First-principles data

PET-OMat-S (machine-learned potential) gives Mn2Co2SbAs (space group P-4m2) (1 + 1 superlattice) a Hill-averaged shear modulus G_H of 56.59 GPa, a polycrystalline Young's modulus (Hill) of 148.6 GPa, a ν (Hill average) of 0.313, a longitudinal sound velocity v_l (polycrystalline) of 5.177 km s⁻¹, a polycrystalline transverse sound velocity of 2.702 km s⁻¹ and a θ_D^el of 363.7 K.

SevenNet-0 (machine-learned potential) gives AgAuTl2O4 (space group P-6m2) a Hill-averaged shear modulus G_H of 16.17 GPa, a polycrystalline Young's modulus (Hill) of 45.72 GPa, an elastic stiffness c11 of 105.0 GPa, an elastic stiffness c12 of 60.36 GPa, an elastic stiffness c13 of 76.91 GPa and an elastic stiffness c33 of 210.8 GPa.

PET-OMAD-S (machine-learned potential) predicts that NaLiZn3Te4 (space group P-43m, no. 215) (1/1 superlattice) has a Hill-averaged shear modulus G_H of 9.37 GPa, a polycrystalline Young's modulus (Hill) of 25.85 GPa, an elastic stiffness c11 of 49.36 GPa, an elastic stiffness c12 of 28.87 GPa, an elastic stiffness c44 of 8.83 GPa and a highest Γ-point phonon frequency of the simulation cell of 365.4 1/cm.

PET-OMat-S (machine-learned potential) gives Na6BiP (space group P-6m2, no. 187) (1/1 superlattice) a Hill-averaged shear modulus G_H of 9.76 GPa, a polycrystalline Young's modulus (Hill) of 25.03 GPa and a highest Γ-point phonon frequency of the simulation cell of 206.8 1/cm.

PET-OMAD-S (machine-learned potential) predicts that Pb2CSi (space group P-4m2, no. 115) has a Hill-averaged shear modulus G_H of 28.26 GPa, a polycrystalline Young's modulus (Hill) of 73.62 GPa, an elastic stiffness c11 of 104.3 GPa, an elastic stiffness c12 of 32.49 GPa, an elastic stiffness c13 of 50.02 GPa and an elastic stiffness c33 of 85.56 GPa.

SevenNet-l3i5 (machine-learned potential) predicts that BaPBr (space group Cc, no. 9) (remark: doubtful: it relaxed to a cell whose proportions differ from the given one's by over 8%) has a Hill-averaged shear modulus G_H of 10.76 GPa, a polycrystalline Young's modulus (Hill) of 28.65 GPa, a highest Γ-point phonon frequency of the simulation cell of 307.2 1/cm, a ν (Hill average) of 0.331, a longitudinal sound velocity v_l (polycrystalline) of 3.250 km s⁻¹ and a polycrystalline transverse sound velocity of 1.632 km s⁻¹.

PET-MAD-S 1.6+D3(BJ) (machine-learned potential) gives SbAsSSeI2 (space group P2_1, no. 4) (2/2 superlattice) a Hill-averaged shear modulus G_H of 9.16 GPa, a polycrystalline Young's modulus (Hill) of 23.07 GPa and a ν (Hill average) of 0.260.

SevenNet-l3i5 (machine-learned potential) gives FeRuSiP (space group Pm, no. 6) (1/1 superlattice) a Hill-averaged shear modulus G_H of 85.39 GPa, a polycrystalline Young's modulus (Hill) of 227.0 GPa, a highest Γ-point phonon frequency of the simulation cell of 429.8 1/cm, a ν (Hill average) of 0.329, a longitudinal sound velocity v_l (polycrystalline) of 6.839 km s⁻¹ and a polycrystalline transverse sound velocity of 3.451 km s⁻¹.

MACE-MPA-0 (machine-learned potential) gives ordered Ta0.25Nb0.75C (space group Pmm2, no. 25) a Hill-averaged shear modulus G_H of 148.6 GPa, a polycrystalline Young's modulus (Hill) of 390.2 GPa and a highest Γ-point phonon frequency of the simulation cell of 644.9 1/cm.

MACE-MPA-0 (machine-learned potential) gives In3GaAl2As6 (space group P-4m2) a Hill-averaged shear modulus G_H of 25.57 GPa, a polycrystalline Young's modulus (Hill) of 67.27 GPa, an elastic stiffness c11 of 103.4 GPa, an elastic stiffness c12 of 25.87 GPa, an elastic stiffness c13 of 51.74 GPa and an elastic stiffness c33 of 82.01 GPa.

DFT (LDA) gives CdZn3Se2Te2 (space group P3m1) (remark: doubtful) a Hill-averaged shear modulus G_H of 18.65 GPa, a polycrystalline Young's modulus (Hill) of 50.45 GPa, an elastic stiffness c11 of 78.44 GPa, an elastic stiffness c12 of 49.80 GPa, an elastic stiffness c13 of 36.35 GPa and an elastic stiffness c33 of 113.0 GPa.

GFN1-xTB (tight binding) gives ordered NiSi0.75Ge0.25 (space group Pm, no. 6) (remark: doubtful: it relaxed to a cell whose proportions differ from the given one's by over 8%) a Hill-averaged shear modulus G_H of 24.76 GPa and a polycrystalline Young's modulus (Hill) of 68.10 GPa.

MACE-MPA-0 (machine-learned potential) predicts that FeCoPt2Pd2Ni2 (space group Pmmm, no. 47) (1/1 superlattice) has a Hill-averaged shear modulus G_H of 84.46 GPa and a polycrystalline Young's modulus (Hill) of 221.9 GPa.

PET-OMat-S (machine-learned potential) gives PtAg2Au2 (space group P2/c, no. 13) (2/2 superlattice) a Hill-averaged shear modulus G_H of 31.47 GPa, a polycrystalline Young's modulus (Hill) of 87.47 GPa, a ν (Hill average) of 0.390, a longitudinal sound velocity v_l (polycrystalline) of 3.347 km s⁻¹, a polycrystalline transverse sound velocity of 1.424 km s⁻¹ and a θ_D^el of 185.6 K.

MACE-MPA-0 (machine-learned potential) gives K4Cl2IBr (space group P2/m, no. 10) (1/1 superlattice) a Hill-averaged shear modulus G_H of 7.14 GPa, a polycrystalline Young's modulus (Hill) of 18.58 GPa, a ν (Hill average) of 0.301, a longitudinal sound velocity v_l (polycrystalline) of 3.211 km s⁻¹, a polycrystalline transverse sound velocity of 1.712 km s⁻¹ and a θ_D^el of 170.9 K.

PET-MAD-S 1.6 (machine-learned potential) gives ThNBr (thorium nitride bromide) (space group P4/nmm, no. 129) a Hill-averaged shear modulus G_H of 39.08 GPa, a polycrystalline Young's modulus (Hill) of 94.07 GPa, an elastic stiffness c11 of 161.1 GPa, an elastic stiffness c12 of 47.71 GPa, an elastic stiffness c13 of 32.42 GPa and an elastic stiffness c33 of 41.35 GPa.

MACE-MPA-0 (machine-learned potential) predicts that Ti2AgLi (space group P4mm, no. 99) has a Hill-averaged shear modulus G_H of 26.52 GPa, a polycrystalline Young's modulus (Hill) of 69.05 GPa, an elastic stiffness c11 of 150.9 GPa, an elastic stiffness c12 of 22.43 GPa, an elastic stiffness c13 of 41.46 GPa and an elastic stiffness c33 of 56.78 GPa.

DFT (LDA) predicts that AlAs (aluminium arsenide) has a Hill-averaged shear modulus G_H of 40.87 GPa, a polycrystalline Young's modulus (Hill) of 103.5 GPa, an elastic stiffness c11 of 110.5 GPa, an elastic stiffness c12 of 55.46 GPa, an elastic stiffness c44 of 53.30 GPa and a ν (Hill average) of 0.266. In the lab, it shows a shear modulus of 44 GPa, a Young's modulus of 116 GPa, a C11 of 119.3 GPa (zinc blende, 300 K), a C12 of 57.5 GPa (zincblende), a C44 of 59.4 GPa (cubic, 298 K) and a Poisson's ratio of 0.3 (zincblende).

EAM (force field) predicts that CoNiAg2Cu4 (space group P4/nmm, no. 129) (2/2 superlattice) has a Hill-averaged shear modulus G_H of 24.08 GPa and a polycrystalline Young's modulus (Hill) of 67.63 GPa.

Stillinger-Weber (force field) gives Zn4TeSeS2 (space group Cm) (1 + 1 superlattice) a Hill-averaged shear modulus G_H of 35.39 GPa, a polycrystalline Young's modulus (Hill) of 93.31 GPa, a highest Γ-point phonon frequency of the simulation cell of 431.4 1/cm, a ν (Hill average) of 0.318, a longitudinal sound velocity v_l (polycrystalline) of 5.247 km s⁻¹ and a polycrystalline transverse sound velocity of 2.709 km s⁻¹.

PET-OMat-S (machine-learned potential) gives NbVW2Ge4Si4 (space group Pmmm, no. 47) (1/1 superlattice) a Hill-averaged shear modulus G_H of 126.9 GPa, a polycrystalline Young's modulus (Hill) of 304.7 GPa, a ν (Hill average) of 0.200, a longitudinal sound velocity v_l (polycrystalline) of 6.262 km s⁻¹, a polycrystalline transverse sound velocity of 3.834 km s⁻¹ and a θ_D^el of 515.0 K.

PET-MAD-S 1.6 (machine-learned potential) predicts that Cd2PCl (space group P3m1, no. 156) has a Hill-averaged shear modulus G_H of 8.38 GPa, a polycrystalline Young's modulus (Hill) of 23.21 GPa, an elastic stiffness c11 of 68.09 GPa, an elastic stiffness c12 of 42.62 GPa, an elastic stiffness c13 of 16.36 GPa and an elastic stiffness c33 of 38.98 GPa.

SevenNet-0 (machine-learned potential) gives zinc-blende Si0.5Ge0.5 (space group F-43m, no. 216) (1/1 superlattice) a Hill-averaged shear modulus G_H of 31.46 GPa and a polycrystalline Young's modulus (Hill) of 83.07 GPa.

PET-OMat-S (machine-learned potential) predicts that Pr2TaSbTe2 (space group P-4m2, no. 115) (1/1 superlattice) (remark: doubtful: it relaxed to a cell whose proportions differ from the given one's by over 8%) has a Hill-averaged shear modulus G_H of 23.60 GPa, a polycrystalline Young's modulus (Hill) of 62.36 GPa, a highest Γ-point phonon frequency of the simulation cell of 142.4 1/cm, a ν (Hill average) of 0.321, a longitudinal sound velocity v_l (polycrystalline) of 3.382 km s⁻¹ and a polycrystalline transverse sound velocity of 1.735 km s⁻¹.